Computed values

formula & system & functional & remark & result \\
\hline
C54-TiSi2(311)//Si(111) interface, S on Si site & areal density 1.3 × 10¹⁴ cm⁻² & HSE & the contact is strongly strained; a lone dopant may differ; an idealized interface; the same calculation in r2SCAN failed its lab check & energy change on moving the impurity from the main interface site to a substitutional site in the silicon interior 1.94 eV; relative energy (Si site in the 3rd Si atomic layer vs. main interface site) 1.42 eV; total-energy difference for the dopant on an Si site in the first atomic plane of C54-phase TiSi2, referenced to the main interface site 0.00 eV; E_bulk − E_interface for a substitutional dopant on the Si site of C54-TiSi2, with E_interface taken at the main interface site 0.72 eV \\
N in place of Ge at the interface of GaAs on Ge(001) & 1.55×10¹⁴ per cm² & r²SCAN & - & energy change on moving the impurity from the main interface site to a substitutional site in the germanium interior 0.39 eV; energy at the substitutional site in the seventh Ge atomic layer relative to the main interface site 0.39 eV; relative energy (Ge site in the 3rd Ge atomic layer vs. main interface site) 0.42 eV; ΔE (substituting for Ge in Ge atomic layer 2, relative to the main interface site) 0.00 eV \\
Ge in place of Si at the interface of Al(001) on Si(001) & 1.69×10¹⁴ per cm² & r²SCAN & the contact is strongly strained; an idealized interface; this method failed its lab check & energy change on moving the impurity from the main interface site to a substitutional site in the aluminum interior 0.71 eV \\
Se substituting for N at the Pt(311)/GaN(10-10) interface & areal density 2.02 × 10¹⁴ cm⁻² & r²SCAN & a lone dopant may differ; an idealized interface; this method failed its lab check on Si and Ge & dopant energy on the N sublattice deep inside GaN, relative to the primary interface site 3.10 eV; relative energy (N-site substitution in the 6th GaN atomic layer vs. main interfacial site) 2.62 eV; energy difference (N site in the 3rd atomic plane of GaN minus main interface site) 1.19 eV; relative energy E_rel at the nitrogen site in the 1st atomic plane of GaN (main interface site taken as zero) 0.00 eV \\
Fe substituting for Al, Ga or In at the In0.5Al0.5P/In0.5Ga0.5P(001) interface & areal density 1.55 × 10¹⁴ cm⁻² & r²SCAN & - & dopant energy on the In sublattice deep inside In0.5Ga0.5P, relative to the primary interface site 0.05 eV; dopant energy on the Ga sublattice deep inside In0.5Ga0.5P, relative to the primary interface site -0.01 eV; energy with respect to the principal interfacial site when replacing Ga in the eighth atomic plane of In0.5Ga0.5P -0.01 eV; relative energy E_rel at the indium site in the 4th atomic plane of In0.5Ga0.5P (main interface site as reference) 0.05 eV; relative energy E_rel at the gallium site in the 4th atomic plane of In0.5Ga0.5P (main interface site as reference) 0.00 eV; ΔE (substituting for Ga in In0.5Ga0.5P atomic layer 2, relative to the main interface site) 0.01 eV \\
B replacing Ga or In at the interface of In0.25Ga0.75As grown on GaAs(001) & areal density 1.56 × 10¹⁴ cm⁻² & r²SCAN & - & dopant energy on the Ga sublattice deep inside GaAs, relative to the primary interface site 0.08 eV; energy for Ga-site substitution in the seventh GaAs atomic plane with respect to the main interfacial site 0.07 eV; energy difference (Ga site in the 3rd atomic plane of GaAs minus main interface site) 0.00 eV; relative energy E_rel at the gallium site in the 1st atomic plane of GaAs (main interface site taken as zero) 0.09 eV; ΔE (substituting for In in In0.25Ga0.75As atomic layer 2, relative to the main interface site) 0.10 eV; ΔE (substituting for Ga in In0.25Ga0.75As atomic layer 2, relative to the main interface site) 0.01 eV \\
In in place of Si at the interface of C54-TiSi2(111) on Si(001) & 1.12×10¹⁴ per cm² & r²SCAN & a nearly equal site gives another shift; an idealized interface; this method failed its lab check & energy change on moving the impurity from the main interface site to a substitutional site in the silicon interior 1.17 eV; energy at the substitutional site in the seventh Si atomic layer relative to the main interface site 1.09 eV; relative energy (Si site in the 3rd Si atomic layer vs. main interface site) 0.45 eV; ΔE (substituting for Si in Si atomic layer 2, relative to the main interface site) 0.00 eV; substitutional impurity energy in the first atomic plane of silicon, referenced to the principal interfacial site 0.03 eV; E_bulk − E_interface for a substitutional dopant on the Si site of C54-TiSi2, with E_interface taken at the main interface site 1.57 eV \\
Al_Si at the PtSi(001)/Si(001) interface & areal density 0.84 × 10¹⁴ cm⁻² & r²SCAN & an idealized interface; this method failed its lab check & dopant energy on the Si sublattice deep inside PtSi, relative to the primary interface site -0.13 eV \\
IrSi(001)/Si(111) contact with P dopant atoms on interfacial Si sites & areal density 1.3 × 10¹⁴ cm⁻² & r²SCAN & the contact is strongly strained; an idealized interface; this method failed its lab check & dopant energy on the Si sublattice deep inside IrSi, relative to the primary interface site 0.65 eV \\
carbon substituted for germanium or silicon at the interface of Si0.75Ge0.25 grown on Si(001) & areal density 1.69 × 10¹⁴ cm⁻² & r²SCAN & the alloy is an ordered stand-in & energy change on moving the impurity from the main interface site to a substitutional site in the silicon interior 0.04 eV; relative energy ΔE (Si site, Si atomic layer 6, main interface site = 0) 0.04 eV; relative energy (Si site in the 3rd Si atomic layer vs. main interface site) 0.00 eV; ΔE (substituting for Si in Si atomic layer 2, relative to the main interface site) 0.00 eV; substitutional impurity energy in the first atomic plane of silicon, referenced to the principal interfacial site 0.03 eV; dopant energy on the Si sublattice deep inside Si0.75Ge0.25, relative to the primary interface site 0.11 eV \\
Ga in place of Si at the interface of SiO2 on Si(111), abrupt model & 1.95×10¹⁴ per cm² & HSE & a nearly equal site gives another shift; energies inside the insulator are largely the cost of charging the slab; an idealized interface; this method failed its lab check & energy change on moving the impurity from the main interface site to a substitutional site in the silicon interior 0.23 eV; relative energy (Si site in the 3rd Si atomic layer vs. main interface site) 0.00 eV; ΔE (substituting for Si in Si atomic layer 2, relative to the main interface site) 0.07 eV \\
substitutional Be on the Si site at the GaP/Si(001) interface & areal density 1.69 × 10¹⁴ cm⁻² & HSE & - & energy change on moving the impurity from the main interface site to a substitutional site in the silicon interior 1.20 eV; substitutional impurity energy in the first atomic plane of silicon, referenced to the principal interfacial site 0.00 eV \\
C_Si at the NiSi(001)/Si(001) interface & areal density 1.12 × 10¹⁴ cm⁻² & r²SCAN & another sort of site lies lower; the contact is strongly strained; an idealized interface; this method failed its lab check & dopant energy on the Si sublattice deep inside NiSi, relative to the primary interface site 3.10 eV \\
Ge_Si at the TiN(111)/Si(111) interface & areal density 1.95 × 10¹⁴ cm⁻² & r²SCAN & an idealized interface; this method failed its lab check & energy change on moving the impurity from the main interface site to a substitutional site in the silicon interior 0.03 eV; relative energy ΔE (Si site, Si atomic layer 6, main interface site = 0) 0.01 eV; relative energy (Si site in the 3rd Si atomic layer vs. main interface site) 0.00 eV; substitutional impurity energy in the first atomic plane of silicon, referenced to the principal interfacial site 0.14 eV \\
substitutional B on the Ge site at the GeO2/Ge(111) interface & areal density 1.79 × 10¹⁴ cm⁻² & r²SCAN & energies inside the insulator are largely the cost of charging the slab; an idealized interface; this method failed its lab check & energy change on moving the impurity from the main interface site to a substitutional site in the germanium interior 1.86 eV; relative energy ΔE (Ge site, Ge atomic layer 6, main interface site = 0) 1.80 eV; relative energy (Ge site in the 3rd Ge atomic layer vs. main interface site) 1.68 eV; substitutional impurity energy in the first atomic plane of germanium, referenced to the principal interfacial site 1.12 eV; site preference energy for Ge substitution in the interface, measured from the main interface site 0.00 eV; dopant energy on the Ge sublattice deep inside GeO2, relative to the primary interface site 0.97 eV \\
Y substituting for Co at the CoSi2(001)/Si(001) interface with a half monolayer of Co & areal density 1.69 × 10¹⁴ cm⁻² & r²SCAN & another sort of site lies lower; the contact is strongly strained; a lone dopant may differ; an idealized interface; this method failed its lab check & relative energy of an interstitial in bulk silicon (main interface site as zero) 4.05 eV; site preference energy for Co substitution in the interface, measured from the main interface site 0.00 eV; interstitial site energy at the interface, referenced to the main interface site -0.67 eV; dopant energy on the Co sublattice deep inside CoSi2, relative to the primary interface site 3.74 eV; dopant energy on the Si sublattice deep inside CoSi2, relative to the primary interface site 3.17 eV \\
interstitial Li at the Ge/Si(001) interface & areal density 1.69 × 10¹⁴ cm⁻² & HSE & - & relative energy of an interstitial in bulk silicon (main interface site as zero) 0.01 eV; interstitial site energy at the interface, referenced to the main interface site 0.00 eV; relative energy of an interstitial in bulk germanium (main interface site as zero) 0.09 eV \\
bismuth substituted for germanium or silicon at the interface of Si0.5Ge0.5 grown on Si(001) & areal density 1.69 × 10¹⁴ cm⁻² & HSE & the alloy is an ordered stand-in & energy change on moving the impurity from the main interface site to a substitutional site in the silicon interior 0.01 eV; relative energy (Si site in the 3rd Si atomic layer vs. main interface site) 0.00 eV; ΔE (substituting for Ge in Si0.5Ge0.5 atomic layer 2, relative to the main interface site) 0.00 eV; dopant energy on the Ge sublattice deep inside Si0.5Ge0.5, relative to the primary interface site 0.04 eV \\
Pd_Co at the CoSi2(001)/Si0.5Ge0.5(001) interface & areal density 1.62 × 10¹⁴ cm⁻² & r²SCAN & the contact is strongly strained; an idealized interface; this method failed its lab check & dopant energy on the Si sublattice deep inside Si0.5Ge0.5, relative to the primary interface site 1.82 eV; dopant energy on the Ge sublattice deep inside Si0.5Ge0.5, relative to the primary interface site 1.75 eV; interstitial site energy at the interface, referenced to the main interface site 0.16 eV; energy difference (Co site in the 3rd atomic plane of CoSi2 minus main interface site) 0.00 eV; dopant energy on the Co sublattice deep inside CoSi2, relative to the primary interface site -0.22 eV \\
P_As at the TiN(001)/In0.5Ga0.5As(001) interface & areal density 1.44 × 10¹⁴ cm⁻² & r²SCAN & an idealized interface; this method failed its lab check on Si and Ge & dopant energy on the As sublattice deep inside In0.5Ga0.5As, relative to the primary interface site 0.10 eV; energy for As-site substitution in the seventh In0.5Ga0.5As atomic plane with respect to the main interfacial site 0.08 eV; energy difference (As site in the 3rd atomic plane of In0.5Ga0.5As minus main interface site) 0.00 eV; relative energy E_rel at the arsenic site in the 1st atomic plane of In0.5Ga0.5As (main interface site taken as zero) 0.24 eV \\
Al(001)/GaAs(001) interface with As termination and Si on the Ga site & areal density 1.56 × 10¹⁴ cm⁻² & r²SCAN & an idealized interface; this method failed its lab check on Si and Ge & dopant energy on the Ga sublattice deep inside GaAs, relative to the primary interface site 0.74 eV; relative energy (Ga-site substitution in the 6th GaAs atomic layer vs. main interfacial site) 0.51 eV; relative energy E_rel at the gallium site in the 4th atomic plane of GaAs (main interface site as reference) 0.28 eV; ΔE (substituting for Ga in GaAs atomic layer 2, relative to the main interface site) 0.00 eV \\
Al0.5Ga0.5As/GaAs(001) heterojunction with an interfacial Sb_As defect & areal density 1.56 × 10¹⁴ cm⁻² & r²SCAN & - & dopant energy on the As sublattice deep inside GaAs, relative to the primary interface site 0.00 eV; energy for As-site substitution in the seventh GaAs atomic plane with respect to the main interfacial site 0.00 eV; energy difference (As site in the 3rd atomic plane of GaAs minus main interface site) 0.00 eV; relative energy E_rel at the arsenic site in the 1st atomic plane of GaAs (main interface site taken as zero) 0.08 eV; ΔE (substituting for As in Al0.5Ga0.5As atomic layer 2, relative to the main interface site) 0.15 eV; dopant energy on the As sublattice deep inside Al0.5Ga0.5As, relative to the primary interface site 0.15 eV \\
substitutional S on the Si site at the GaP/Si(001) interface & areal density 1.69 × 10¹⁴ cm⁻² & r²SCAN & - & energy change on moving the impurity from the main interface site to a substitutional site in the silicon interior 0.25 eV; energy at the substitutional site in the seventh Si atomic layer relative to the main interface site 0.25 eV; relative energy (Si site in the 3rd Si atomic layer vs. main interface site) 0.38 eV; ΔE (substituting for Si in Si atomic layer 2, relative to the main interface site) 0.00 eV \\
Y-for-Ti substitution at the TiSi2(010)/Si(001) interface, TiSi2 in the C54 phase & areal density 1.35 × 10¹⁴ cm⁻² & HSE & the contact is strongly strained; an idealized interface; the same calculation in r2SCAN failed its lab check & energy change on moving the impurity from the main interface site to a substitutional Ti site in the second atomic plane of C54-TiSi2 0.00 eV; E_bulk − E_interface for a substitutional dopant on the Ti site of C54-TiSi2, with E_interface taken at the main interface site 1.96 eV \\
In0.25Ga0.75As/GaAs(001) heterojunction with an interfacial Te_As defect & areal density 1.56 × 10¹⁴ cm⁻² & r²SCAN & - & dopant energy on the As sublattice deep inside GaAs, relative to the primary interface site 0.08 eV; energy with respect to the principal interfacial site when replacing As in the eighth atomic plane of GaAs 0.08 eV; relative energy E_rel at the arsenic site in the 4th atomic plane of GaAs (main interface site as reference) 0.06 eV; ΔE (substituting for As in GaAs atomic layer 2, relative to the main interface site) 0.03 eV; relative energy E_rel at the arsenic site in the 1st atomic plane of In0.25Ga0.75As (main interface site taken as zero) 0.00 eV; dopant energy on the As sublattice deep inside In0.25Ga0.75As, relative to the primary interface site -0.06 eV \\
WSi2(110)/Si(001) contact with S dopant atoms on interfacial Si sites & areal density 1.12 × 10¹⁴ cm⁻² & r²SCAN & an idealized interface; this method failed its lab check & dopant energy on the Si sublattice deep inside WSi2, relative to the primary interface site 2.62 eV \\
H_i at the NiSi2(001)/Si(001) interface & areal density 1.69 × 10¹⁴ cm⁻² & r²SCAN & another sort of site lies lower; an idealized interface; this method failed its lab check & relative energy of an interstitial in bulk silicon (main interface site as zero) 1.38 eV; interstitial site energy at the interface, referenced to the main interface site 0.00 eV; E(interstitial in NiSi2 bulk) − E(main interface site) 1.59 eV; dopant energy on the Si sublattice deep inside NiSi2, relative to the primary interface site 0.62 eV \\
CoSi2/Si(001) contact with a half-occupied Co interface layer and Ga dopant atoms on interfacial Si sites & areal density 1.69 × 10¹⁴ cm⁻² & r²SCAN & the contact is strongly strained; an idealized interface; this method failed its lab check & ΔE (substituting for Si in CoSi2 atomic layer 2, relative to the main interface site) 0.00 eV; dopant energy on the Si sublattice deep inside CoSi2, relative to the primary interface site 0.56 eV \\
Na_i at the SiO2/Si(001) interface (interface model with a dimer) & areal density 1.69 × 10¹⁴ cm⁻² & r²SCAN & energies inside the insulator are largely the cost of charging the slab; an idealized interface; this method failed its lab check & relative energy of an interstitial in bulk silicon (main interface site as zero) 2.93 eV; interstitial site energy at the interface, referenced to the main interface site 0.00 eV; E(interstitial in SiO2 bulk) − E(main interface site) 1.48 eV \\
In in place of Si at the interface of NiSi(010) on Si(001) & 1.69×10¹⁴ per cm² & r²SCAN & an idealized interface; this method failed its lab check & energy change on moving the impurity from the main interface site to a substitutional site in the silicon interior 1.09 eV; energy at the substitutional site in the seventh Si atomic layer relative to the main interface site 1.07 eV; relative energy (Si site in the 3rd Si atomic layer vs. main interface site) 0.75 eV; substitutional impurity energy in the first atomic plane of silicon, referenced to the principal interfacial site 0.00 eV; ΔE (substituting for Si in NiSi atomic layer 2, relative to the main interface site) 0.27 eV; energy difference (Si site in the 3rd atomic plane of NiSi minus main interface site) 0.36 eV \\
Pt in place of Er at the interface of Er3Si5(0001) on Si(111) & 1.3×10¹⁴ per cm² & r²SCAN & another sort of site lies lower; an idealized interface; this method failed its lab check & energy change on moving the impurity from the main interface site to a substitutional site in the silicon interior 0.45 eV; relative energy E_rel at the erbium site in the 1st atomic plane of Er3Si5 (main interface site taken as zero) 0.00 eV; interstitial site energy at the interface, referenced to the main interface site -2.19 eV; dopant energy on the Si sublattice deep inside Er3Si5, relative to the primary interface site -2.03 eV; dopant energy on the Er sublattice deep inside Er3Si5, relative to the primary interface site -0.12 eV \\
tin replacing germanium or silicon at the interface of C49-TiSi2(010) on Si0.5Ge0.5(001) & areal density 1.62 × 10¹⁴ cm⁻² & r²SCAN & an idealized interface; this method failed its lab check & dopant energy on the Si sublattice deep inside Si0.5Ge0.5, relative to the primary interface site 0.34 eV; dopant energy on the Ge sublattice deep inside Si0.5Ge0.5, relative to the primary interface site 0.35 eV; relative energy (Si-site substitution in the 6th Si0.5Ge0.5 atomic layer vs. main interfacial site) 0.34 eV; energy difference (Si site in the 3rd atomic plane of Si0.5Ge0.5 minus main interface site) 0.15 eV; relative energy E_rel at the silicon site in the 1st atomic plane of Si0.5Ge0.5 (main interface site taken as zero) 0.00 eV; relative energy E_rel at the germanium site in the 1st atomic plane of Si0.5Ge0.5 (main interface site taken as zero) 0.02 eV \\